Calculations on AlW₂N (P6₃/mmc) (fixed Ti₂AlN cell) with DFT-PBEsol yield a mean NN distance of 2.273 Å and a ⟨d⟩ from the W site to its 3 NNs of 2.120 Å. Calculations on Al (Fm-3m) (+2% uniaxial strain along [111], other dimensions held) with DFT-PBEsol yield a mean NN distance of 2.839 Å, a d_min(Al–first shell) of 2.839 Å and a d_max from Al to its first coordination shell of 2.877 Å. Calculations on Zr2Si (I4/mcm) (on the lattice of Zr2Ga) with DFT-PBE yield a mean NN distance of 2.821 Å and a ⟨d⟩ from the Si site to its 10 NNs of 2.841 Å. With DFT-PBE, we obtain for ordered Mg₀.₅Zn₀.₅Lu₂Pd (R3̄m) ((0001) in-plane biaxial strain of +2.4%, no out-of-plane cell relaxation) a mean NN distance of 3.011 Å, a d_min(Mg–first shell) of 3.135 Å and a d_max from Mg to its first coordination shell of 3.483 Å. Calculations on NbMoN2 (P-6m2) (+2% biaxial strain in the (0001) plane, other dimensions held) with DFT-PBEsol yield a mean NN distance of 2.192 Å, a d_min(Mo–first shell) of 2.185 Å and a d_max from Mo to its first coordination shell of 2.185 Å. Calculations on AlSc₂Y₃N₆ (P3m1) (ε = +2.4% along [112̄0], all other strain components zero) with DFT-PBE yield a mean NN distance of 2.302 Å, a d_min(Sc–first shell) of 2.301 Å and a d_max from Sc to its first coordination shell of 2.334 Å. Calculations on Na₆CSe (P6̄m2) (fixed Na₆CS cell) with DFT-PBE yield a mean NN distance of 2.640 Å and a ⟨d⟩ from the Se site to its 11 NNs of 3.129 Å. Calculations on Al₂Y (Fd3̄m) ((001) in-plane biaxial strain of +1%, no out-of-plane cell relaxation) with DFT-PBE yield a mean NN distance of 2.955 Å, a d_min(Al–first shell) of 2.798 Å and a d_max from Al to its first coordination shell of 2.812 Å. With DFT-PBEsol, we obtain for 2H-AlP ((0001) in-plane biaxial strain of +2%, no out-of-plane cell relaxation) a mean NN distance of 2.394 Å, a d_min(P–first shell) of 2.394 Å and a d_max from P to its first coordination shell of 2.401 Å. With DFT-PBE, we obtain for SnFeF₄ (Cmmm) (fixed FeCoF₄ cell) a mean NN distance of 1.955 Å and a ⟨d⟩ from the Sn site to its 6 NNs of 2.204 Å. With rVV10, we obtain for a sheet of Bi2Ga2As3Br3 (on the lattice of Bi2In2As3Br3) a mean NN distance of 2.593 Å, a thickness excluding van der Waals radii of 7.808 Å and a ⟨d⟩ from the Ga site to its 6 NNs of 2.887 Å. With DFT-PBEsol, we obtain for Fe3Ni3C2 (C2) (-4.5% uniaxial strain along [001], other dimensions held) a mean NN distance of 1.856 Å, a d_min(Fe–first shell) of 1.854 Å and a d_max from Fe to its first coordination shell of 1.863 Å.